{"formula": "the gas-phase oxidative addition W(CO)5 + SiH4 → WH(SiH3)(CO)5", "xc": "collision theory for hard spheres 5 Å across", "remark": "not checked against measurements; no saddle was found, and the real rate may be far lower; one step's saddle wasn't found in DFT; may be far slower at low pressure", "log10 of the upper-bound bimolecular rate constant in cm³/(molecule·s) at 100 °C (high-pressure limit)": -9.4, "log10 of the upper-bound bimolecular rate constant in cm³/(molecule·s) at 200 °C (high-pressure limit)": -9.3, "log10 of the upper-bound bimolecular rate constant in cm³/(molecule·s) at 300 °C (high-pressure limit)": -9.3, "log10 of the upper-bound bimolecular rate constant in cm³/(molecule·s) at 400 °C (high-pressure limit)": -9.3}
{"formula": "protolytic elimination of HCl from CuCl + CH3OH to form Cu(CH3O) in the gas phase", "xc": "collision-limit rate theory on CCSD(T)//ωB97X-D3(BJ)", "remark": "the same calculation in ωB97M-V missed its lab check on rates; no saddle was found, and the real rate may be far lower; the pair may be trapped as a complex", "log10 of the upper-bound bimolecular rate constant in cm³/(molecule·s) at 100 °C (high-pressure limit)": -27.0, "log10 of the upper-bound bimolecular rate constant in cm³/(molecule·s) at 200 °C (high-pressure limit)": -23.3, "log10 of the upper-bound bimolecular rate constant in cm³/(molecule·s) at 300 °C (high-pressure limit)": -20.8, "log10 of the upper-bound bimolecular rate constant in cm³/(molecule·s) at 400 °C (high-pressure limit)": -19.0}
{"formula": "the gas-phase ligand exchange TiBr4 + AlCl3 → TiBr3Cl + AlBrCl2", "xc": "collision-limit rate theory on PW6B95-D3(BJ)//ωB97X-D3(BJ)", "remark": "not checked against measurements; no saddle was found, and the real rate may be far lower", "log10 of the upper-bound bimolecular rate constant in cm³/(molecule·s) at 100 °C (high-pressure limit)": -9.7, "log10 of the upper-bound bimolecular rate constant in cm³/(molecule·s) at 200 °C (high-pressure limit)": -9.6, "log10 of the upper-bound bimolecular rate constant in cm³/(molecule·s) at 300 °C (high-pressure limit)": -9.6, "log10 of the upper-bound bimolecular rate constant in cm³/(molecule·s) at 400 °C (high-pressure limit)": -9.6}
{"formula": "the gas-phase ligand exchange ScBr3 + AlI3 → ScBr2I + AlBrI2", "xc": "collision-limit rate theory on r²SCAN-D4//ωB97X-D3(BJ)", "remark": "not checked against measurements; no saddle was found, and the real rate may be far lower; the pair may be trapped as a complex", "log10 of the upper-bound bimolecular rate constant in cm³/(molecule·s) at 100 °C (high-pressure limit)": -9.8, "log10 of the upper-bound bimolecular rate constant in cm³/(molecule·s) at 200 °C (high-pressure limit)": -9.8, "log10 of the upper-bound bimolecular rate constant in cm³/(molecule·s) at 300 °C (high-pressure limit)": -9.7, "log10 of the upper-bound bimolecular rate constant in cm³/(molecule·s) at 400 °C (high-pressure limit)": -9.7}
{"formula": "the gas-phase ligand exchange SnCl4 + AlH3 → SnHCl3 + AlH2Cl", "xc": "collision theory for hard spheres 5 Å across", "remark": "not checked against measurements; no saddle was found, and the real rate may be far lower", "log10 of the upper-bound bimolecular rate constant in cm³/(molecule·s) at 100 °C (high-pressure limit)": -9.4, "log10 of the upper-bound bimolecular rate constant in cm³/(molecule·s) at 200 °C (high-pressure limit)": -9.3, "log10 of the upper-bound bimolecular rate constant in cm³/(molecule·s) at 300 °C (high-pressure limit)": -9.3, "log10 of the upper-bound bimolecular rate constant in cm³/(molecule·s) at 400 °C (high-pressure limit)": -9.2}
{"formula": "vapor-phase SiCl2 insertion into a bond of NbBr5 producing Nb(SiBrCl2)Br4", "xc": "collision theory for hard spheres 5 Å across", "remark": "not checked against measurements; no saddle was found, and the real rate may be far lower; may be far slower at low pressure", "log10 of the upper-bound bimolecular rate constant in cm³/(molecule·s) at 100 °C (high-pressure limit)": -9.6, "log10 of the upper-bound bimolecular rate constant in cm³/(molecule·s) at 200 °C (high-pressure limit)": -9.6, "log10 of the upper-bound bimolecular rate constant in cm³/(molecule·s) at 300 °C (high-pressure limit)": -9.5, "log10 of the upper-bound bimolecular rate constant in cm³/(molecule·s) at 400 °C (high-pressure limit)": -9.5}
{"formula": "protolytic elimination of HCl from AlCl3 + CH3OH to form Al(CH3O)Cl2 in the gas phase", "xc": "collision-limit rate theory on r²SCAN-D4//ωB97X-D3(BJ)", "remark": "the same calculation in ωB97M-V missed its lab check on rates; no saddle was found, and the real rate may be far lower; the pair may be trapped as a complex", "log10 of the upper-bound bimolecular rate constant in cm³/(molecule·s) at 100 °C (high-pressure limit)": -11.6, "log10 of the upper-bound bimolecular rate constant in cm³/(molecule·s) at 200 °C (high-pressure limit)": -11.1, "log10 of the upper-bound bimolecular rate constant in cm³/(molecule·s) at 300 °C (high-pressure limit)": -10.9, "log10 of the upper-bound bimolecular rate constant in cm³/(molecule·s) at 400 °C (high-pressure limit)": -10.6}
{"formula": "gas-phase ligand exchange Ti(CH3)2Cp2 + AlH3 → TiH(CH3)Cp2 + AlH2(CH3)", "xc": "collision theory for hard spheres 5 Å across", "remark": "not checked against measurements; no saddle was found, and the real rate may be far lower", "log10 of the upper-bound bimolecular rate constant in cm³/(molecule·s) at 100 °C (high-pressure limit)": -9.4, "log10 of the upper-bound bimolecular rate constant in cm³/(molecule·s) at 200 °C (high-pressure limit)": -9.3, "log10 of the upper-bound bimolecular rate constant in cm³/(molecule·s) at 300 °C (high-pressure limit)": -9.3, "log10 of the upper-bound bimolecular rate constant in cm³/(molecule·s) at 400 °C (high-pressure limit)": -9.2}
{"formula": "protolytic elimination of HCl from IrCl(CO)3 + CH3OH to form Ir(CH3O)(CO)3 in the gas phase", "xc": "collision-limit rate theory on CCSD(T)//ωB97X-D3(BJ)", "remark": "the same calculation in ωB97M-V missed its lab check on rates; no saddle was found, and the real rate may be far lower", "log10 of the upper-bound bimolecular rate constant in cm³/(molecule·s) at 100 °C (high-pressure limit)": -22.3, "log10 of the upper-bound bimolecular rate constant in cm³/(molecule·s) at 200 °C (high-pressure limit)": -19.7, "log10 of the upper-bound bimolecular rate constant in cm³/(molecule·s) at 300 °C (high-pressure limit)": -18.0, "log10 of the upper-bound bimolecular rate constant in cm³/(molecule·s) at 400 °C (high-pressure limit)": -16.7}
{"formula": "ligand redistribution MoO2Cl2(g) + BH3(g) → MoH(O)2Cl(g) + BH2Cl(g)", "xc": "collision-limit rate theory on CCSD(T)//ωB97X-D3(BJ)", "remark": "not checked against measurements; no saddle was found, and the real rate may be far lower; a second search found a slower path, over a saddle", "log10 of the upper-bound bimolecular rate constant in cm³/(molecule·s) at 100 °C (high-pressure limit)": -12.6, "log10 of the upper-bound bimolecular rate constant in cm³/(molecule·s) at 200 °C (high-pressure limit)": -11.6, "log10 of the upper-bound bimolecular rate constant in cm³/(molecule·s) at 300 °C (high-pressure limit)": -11.0, "log10 of the upper-bound bimolecular rate constant in cm³/(molecule·s) at 400 °C (high-pressure limit)": -10.5}
{"formula": "ligand redistribution TaF5(g) + Zn(C2H5)2(g) → Ta(C2H5)F4(g) + Zn(C2H5)F(g)", "xc": "collision-limit rate theory on PW6B95-D3(BJ)//ωB97X-D3(BJ)", "remark": "not checked against measurements; no saddle was found, and the real rate may be far lower", "log10 of the upper-bound bimolecular rate constant in cm³/(molecule·s) at 100 °C (high-pressure limit)": -14.7, "log10 of the upper-bound bimolecular rate constant in cm³/(molecule·s) at 200 °C (high-pressure limit)": -13.4, "log10 of the upper-bound bimolecular rate constant in cm³/(molecule·s) at 300 °C (high-pressure limit)": -12.6, "log10 of the upper-bound bimolecular rate constant in cm³/(molecule·s) at 400 °C (high-pressure limit)": -12.0}
{"formula": "protolytic elimination of HCl from MoOCl3 + CH3OH to form MoO(CH3O)Cl2 in the gas phase", "xc": "collision-limit rate theory on PW6B95-D3(BJ)//ωB97X-D3(BJ)", "remark": "the same calculation in ωB97M-V missed its lab check on rates; no saddle was found, and the real rate may be far lower", "log10 of the upper-bound bimolecular rate constant in cm³/(molecule·s) at 100 °C (high-pressure limit)": -10.8, "log10 of the upper-bound bimolecular rate constant in cm³/(molecule·s) at 200 °C (high-pressure limit)": -10.7, "log10 of the upper-bound bimolecular rate constant in cm³/(molecule·s) at 300 °C (high-pressure limit)": -10.7, "log10 of the upper-bound bimolecular rate constant in cm³/(molecule·s) at 400 °C (high-pressure limit)": -10.6}
{"formula": "vapor-phase SiCl2 insertion into a bond of AlCl3 producing Al(SiCl3)Cl2", "xc": "collision-limit rate theory on PW6B95-D3(BJ)//ωB97X-D3(BJ)", "remark": "the same calculation in ωB97M-V missed its lab check on rates; no saddle was found, and the real rate may be far lower; may be far slower at low pressure", "log10 of the upper-bound bimolecular rate constant in cm³/(molecule·s) at 100 °C (high-pressure limit)": -9.5, "log10 of the upper-bound bimolecular rate constant in cm³/(molecule·s) at 200 °C (high-pressure limit)": -9.5, "log10 of the upper-bound bimolecular rate constant in cm³/(molecule·s) at 300 °C (high-pressure limit)": -9.4, "log10 of the upper-bound bimolecular rate constant in cm³/(molecule·s) at 400 °C (high-pressure limit)": -9.4}
{"formula": "ligand redistribution ScCl3(g) + AlH3(g) → ScHCl2(g) + AlH2Cl(g)", "xc": "collision-limit rate theory on PBE0-D3(BJ)//ωB97X-D3(BJ)", "remark": "not checked against measurements; no saddle was found, and the real rate may be far lower; the pair may be trapped as a complex", "log10 of the upper-bound bimolecular rate constant in cm³/(molecule·s) at 100 °C (high-pressure limit)": -16.4, "log10 of the upper-bound bimolecular rate constant in cm³/(molecule·s) at 200 °C (high-pressure limit)": -14.5, "log10 of the upper-bound bimolecular rate constant in cm³/(molecule·s) at 300 °C (high-pressure limit)": -13.3, "log10 of the upper-bound bimolecular rate constant in cm³/(molecule·s) at 400 °C (high-pressure limit)": -12.4}
{"formula": "protolytic cleavage of a ligand from AlCl3 by (CH3)2NNH2 yielding Al(CH3N(CH3)NH)Cl2 and HCl in the gas phase", "xc": "collision-limit rate theory on PBE0-D3(BJ)//ωB97X-D3(BJ)", "remark": "the same calculation in ωB97M-V missed its lab check on rates; no saddle was found, and the real rate may be far lower; the pair may be trapped as a complex", "log10 of the upper-bound bimolecular rate constant in cm³/(molecule·s) at 100 °C (high-pressure limit)": -15.0, "log10 of the upper-bound bimolecular rate constant in cm³/(molecule·s) at 200 °C (high-pressure limit)": -14.0, "log10 of the upper-bound bimolecular rate constant in cm³/(molecule·s) at 300 °C (high-pressure limit)": -13.3, "log10 of the upper-bound bimolecular rate constant in cm³/(molecule·s) at 400 °C (high-pressure limit)": -12.8}
{"formula": "ligand redistribution Al(CH3)2Cl(g) + Zn(C2H5)2(g) → Al(C2H5)(CH3)2(g) + Zn(C2H5)Cl(g)", "xc": "collision-limit rate theory on CCSD(T)//ωB97X-D3(BJ)", "remark": "not checked against measurements; no saddle was found, and the real rate may be far lower", "log10 of the upper-bound bimolecular rate constant in cm³/(molecule·s) at 100 °C (high-pressure limit)": -11.9, "log10 of the upper-bound bimolecular rate constant in cm³/(molecule·s) at 200 °C (high-pressure limit)": -11.3, "log10 of the upper-bound bimolecular rate constant in cm³/(molecule·s) at 300 °C (high-pressure limit)": -11.0, "log10 of the upper-bound bimolecular rate constant in cm³/(molecule·s) at 400 °C (high-pressure limit)": -10.7}